Simulation summary

Crystal; Space group; System; Method; Remark; Result
Heusler FeCo2Ga; -; Nb_Ga, 1 in 8; r2SCAN+rVV10; -; "density of states within about 0.4 eV of the Fermi level 0.344 states/eV per atom; spin polarisation near the Fermi level 6.98 %; net spin moment of the cell 42.1 μB; largest spin moment on one atom 3.022 μB"
CuAg3Cd2Ge2Te8; C2; -; WC; doubtful: it includes the strain energy of another functional's geometry; energy of mixing from Cu2CdGeTe4 and Ag2CdGeTe4 in the I-42m structure 1.226 meV/atom